Computed values

compound	symmetry	method	formation energy [eV per atom]	experiment
hexagonal PtScSi	P-6m2, no. 187	r²SCAN	-1.20	-
Zr2RhCd	Fm-3m	r²SCAN	-0.31	-
orthorhombic Ga4ZnCoLu	Cmmm, no. 65	r²SCAN	-0.40	-
cinnabar-type mercury(II) selenide	P3_121, no. 152	r2SCAN+rVV10	-0.25	HgSe (α, F-43m): formation enthalpy -57 kJ/mol (298.15 K, third-law evaluation, uncertainty 20, torsion-effusion vapour pressure)
tetragonal CuB2PS2	I-4m2, no. 119	r2SCANh	-0.40	-
tetragonal Th2BiO5I	P4/nmm, no. 129	r2SCAN+rVV10	-3.19	-
trigonal rubidium iron molybdate	P-3, no. 147	r²SCAN	-2.08	-
monoclinic BPO3F2	Cc, no. 9	GGA-PBE	-2.43	-
SrCaSi2N4	I-4	r²SCAN	-1.37	-
monoclinic SnCoLi2O4	P2/m, no. 10	r2SCAN+U	-1.89	-
tetragonal Cu3SmBa2O6	P4/mmm, no. 123	r²SCAN	-2.12	-
orthorhombic Tl2Mg5	Ibam, no. 72	r²SCAN	-0.06	-